With MS-B86bl, we obtain for ZrSnSi2O8 in I-4 (remark: doubtful) an orientationally averaged effective hole mass (harmonic average) of 1.657 m0.